Simulation summary

amorphous ZrSiAlON (24.5 at.% Zr, 7 at.% Si, 3.5 at.% Al, 58.5 at.% O and 6.5 at.% N) by r²SCAN+rVV10 (remark: a learned potential made the glass) => density 4.720 g/cm³, Young's modulus 128 GPa, mean coordination of the cations 5.69, mean bond length 2.045 Å, formation energy -3.24 eV/atom
amorphous Al50La23Si16Sc11 oxide by a learned potential => density 3.867 g/cm³, number density 74.95 atoms/nm³, mean coordination of the cations 5.062
amorphous Se-Sb-Ge (10 at.% Sb and 9 at.% Ge, balance Se) by r²SCAN with HSE06's shift (remark: a learned potential made the glass) => refractive index at 1550 nm 2.775
amorphous As-S-Se (38.4 at.% S and 21.6 at.% Se, balance As) by a learned potential => density 3.460 g/cm³, number density 35.11 atoms/nm³, mean coordination 2.404
amorphous ZTO (Sn:Zn = 52:48) by r²SCAN+rVV10 (remark: a learned potential made the glass) => density 6.190 g/cm³, Young's modulus 116 GPa, mean coordination of the cations 5.16, mean bond length 2.040 Å, formation energy -1.69 eV/atom
amorphous Zr91Hf9 oxynitride with 29% N by r2SCAN (remark: a learned potential made the glass) => static dielectric constant 26.2
amorphous silicon tin gallium indium oxide (Si0.3Sn0.27Ga0.23In0.2O1.785) by r²SCAN with HSE06's shift (remark: a learned potential made the glass) => refractive index at 633 nm 1.862
amorphous Ge-Se-Te-Si (32.8 at.% Se, 16.2 at.% Te and 11 at.% Si, balance Ge) by HSE06 (remark: a learned potential made the glass) => calculated gap without tail states 1.76 eV
amorphous ZrHfBaON (20 at.% Zr, 14 at.% Hf, 3 at.% Ba, 47.3 at.% O and 15.8 at.% N) by r2SCAN (remark: a learned potential made the glass) => static dielectric constant 24.2
amorphous indium tungsten gallium oxide (In0.77W0.17Ga0.06O1.755) by r²SCAN+rVV10 (remark: a learned potential made the glass) => density 6.910 g/cm³, Young's modulus 89.3 GPa, mean coordination of the cations 5.51, mean bond length 2.091 Å, formation energy -1.91 eV/atom
amorphous ZTO (Sn:Zn = 56:44) by r2SCAN (remark: a learned potential made the glass) => static dielectric constant 14.6
amorphous Se-Ge-As (34 at.% Ge and 28 at.% As, balance Se) by r²SCAN with HSE06's shift (remark: a learned potential made the glass) => refractive index at 1550 nm 3.541
amorphous Te-Ge-S-Sb (25 at.% Ge, 17 at.% S and 5 at.% Sb, balance Te) by r2SCAN (remark: a learned potential made the glass) => static dielectric constant 21.5
amorphous silicon boron strontium zirconium oxide (Si0.5B0.26Sr0.14Zr0.1O1.73) by r²SCAN+rVV10 (remark: a learned potential made the glass) => Young's modulus 54.9 GPa, mean bond length 1.862 Å, formation energy -2.98 eV/atom
amorphous hafnium scandium oxide (Hf0.51Sc0.49O1.755) by r²SCAN with HSE06's shift (remark: a learned potential made the glass) => calculated Tauc gap 5.43 eV, refractive index at 633 nm 2.102
amorphous Se-P (12 at.% P, balance Se) by r²SCAN with HSE06's shift (remark: a learned potential made the glass) => refractive index at 1550 nm 2.663
amorphous Ge44Si21Te23Se12 by r2SCAN (remark: a learned potential made the glass) => static dielectric constant 18.2